DFT results

[DFT (r2SCAN)] normal Ge–Ge bond carrying 2 additional H atoms close to the interface of GeO2 on Ge(001), d_int = 1.1 Å (in Ge, from interface #1) (remark: one site in one model; this method missed its lab check): Ge-H bond length (charge state 0) = 1.526 Å, harmonic Ge-H stretch wavenumber (charge state 0) = 2145 cm-1, anharmonic Ge-H stretch wavenumber (charge state 0) = 2078 cm-1, harmonic Ge-D stretch wavenumber (charge state 0) = 1528 cm-1, anharmonic Ge-D stretch wavenumber (charge state 0) = 1494 cm-1